Computed values

UMgB2O7 [Pbcm], at 600 K by r²SCAN => lattice thermal conductivity (κl) along [100] 2.4 W/m-K, phonon thermal conductivity along b 1.9 W/m-K, κ_lat (c axis) 1.6 W/m-K
Ba3V2O18P4 [P-1], La atom occupying a Ba lattice site, site 2i at 0.42 0.79 0.41, in equilibrium with the phases into which the crystal would decompose by r2SCAN with HSE06 band edges (remark: further charges may be stable) => formation energy E_f of the defect with charge +1 for a Fermi level at the top of the valence band -1.23 eV, formation energy E_f of the defect with charge 0 for a Fermi level at the top of the valence band 0.96 eV
cubic In2O3 (100) covered by cubic ZrN (100) by r2SCAN+rVV10 => interface dipole (ID) -2.92 eV
IrSc3 [Pnma], 193Ir Mössbauer parameters by r²SCAN => nuclear quadrupole splitting of Ir 3.89 mm/s, electric field gradient Vzz at Ir 21.9 ×10²¹ V/m², EFG asymmetry (Ir) 0.99
HgHF3 [P2_1/c] by r²SCAN => electric field gradient Vzz at Hg 16.4 ×10²¹ V/m², EFG asymmetry (Hg) 0.61, magnitude of the Hg quadrupole coupling constant 154 MHz, highest pure quadrupole resonance frequency of mercury 81.6 MHz
Cu2YCeO2S2 [P4mm] by r²SCAN => closest Y–O contact distance 2.23 angstrom, closest Ce–O contact distance 2.33 angstrom, closest Cu–S contact distance 2.38 angstrom
Al2GaN3 [Cc] by r²SCAN => refractive index n for polarisation along θ = 40° from z, φ = 180° from x 2.152, refractive index n for polarisation along θ = 50° from z, φ = 0° from x 2.154
AlNb4C3 MAX phase, p-type carriers by HSE06+SOC => thermoelectric power at 900 K and a carrier density of 1e+18 cm⁻³ -38 μV K⁻¹, thermoelectric power at 900 K and a carrier density of 1e+19 cm⁻³ -38 μV K⁻¹, thermoelectric power at 900 K and a carrier density of 1e+20 cm⁻³ -37 μV K⁻¹, thermoelectric power at 900 K and a carrier density of 1e+21 cm⁻³ -36 μV K⁻¹
copper aluminum disulfide (CuAlS2) [P-4m2] by GW (G0W0@r2SCAN) => calculated band gap 2.98 eV [observed: CuAlS2 (chalcopyrite, I-42d): band gap 3.5 eV (direct)]
Ba2AuIn [P4/mmm] by r²SCAN => magnitude of the Au quadrupole coupling constant 62.8 MHz, highest pure quadrupole resonance frequency of gold 31.4 MHz
ZrSi2O6 [C2/c], Co atom occupying a Zr lattice site by r2SCAN with HSE06 band edges (remark: further charges may be stable) => (+/0) level relative to the valence band maximum 0.57 eV
NpPaO4 [R-3m] by r2SCAN shifted to the HSE06 gap => refractive index for 589 nm light polarised normal to the c axis 2.38, refractive index nc at 589 nm 3.57
Al2GaFe3 [Pmmm] by r2SCAN+SOC => magnetic anisotropy energy density 0.0094 MJ/m³
RhPt3Al4 [R3] by r²SCAN => electric field gradient Vzz at Pt 5.19 ×10²¹ V/m², EFG asymmetry (Pt) 0.57
IrAl6Ge2 [P-62m], 193Ir Mössbauer spectrum by r²SCAN => nuclear quadrupole splitting of Ir 2.32 mm/s, electric field gradient Vzz at Ir 15.0 ×10²¹ V/m², EFG asymmetry (Ir) 0.00
RhNiFe2 [Pmmm] by r2SCAN+SOC => orbital moment per Fe atom (M ∥ a) 0.063 Bohr magnetons, orbital moment per Rh atom (M ∥ a) 0.057 Bohr magnetons, μ_orb of Fe (spins ∥ b) 0.059 Bohr magnetons, μ_orb of Ni (spins ∥ b) 0.062 Bohr magnetons, μ_orb of Rh (spins ∥ b) 0.055 Bohr magnetons
Al2Mg3Se6 [R3] by r2SCAN+rVV10 and r2SCAN => h⁺ polaron eff. mass 2.7 mₑ
IrCoCr2 [P4/mmm] by r2SCAN+SOC => local orbital moment on Ir for spin quantisation along the c axis 0.031 Bohr magnetons, orbital moment per Cr atom (M ∥ a) 0.009 Bohr magnetons, orbital moment per Co atom (M ∥ a) 0.068 Bohr magnetons, orbital moment per Ir atom (M ∥ a) 0.034 Bohr magnetons
BiSb3Te6 [R-3m], CB electrons by r2SCAN+SOC (remark: The undoped crystal's own electrons and holes change the coefficient by 10 μV/K or more up to 10¹⁸ per cm³ at 300 K, up to 10¹⁹ at 600 K and up to 10²⁰ at 900 K, and the second set's often at heavier doping and lower temperature too. Those values, of which some even have their sign reversed, hang on the gap, and on giving electrons and holes the same relaxation time. r2SCAN usually makes a gap too narrow. HSE06 gives these bands a gap of 0.14 eV) => maximum power factor divided by relaxation time at 900 K with a Seebeck coefficient magnitude of at least 100 μV/K 18 ×10¹⁰ W/(m K² s)
PtMnSrO6 [P312] by r2SCAN shifted to the HSE06 gap => α_direct at λ = 589 nm 37 per μm
IrMnHf2 [P4/mmm], 193Ir Mössbauer parameters by r²SCAN => nuclear quadrupole splitting of Ir 3.83 mm/s, electric field gradient Vzz at Ir 24.8 ×10²¹ V/m², EFG asymmetry (Ir) 0.00
Ir2TiScLa [I-4m2], 193Ir Mössbauer parameters by r²SCAN => nuclear quadrupole splitting of Ir -4.65 mm/s, electric field gradient Vzz at Ir -29.9 ×10²¹ V/m², EFG asymmetry (Ir) 0.24
Ir3ScB2 [P6/mmm] by r²SCAN => electric field gradient Vzz at Ir 5.88 ×10²¹ V/m², EFG asymmetry (Ir) 0.96
Sr2BaS3 [P-3m1], p-type carriers by r2SCAN+SOC => (PF/τ)_max (600 K) 38 ×10¹⁰ W/(m K² s), (PF/τ)_max (900 K) 62 ×10¹⁰ W/(m K² s)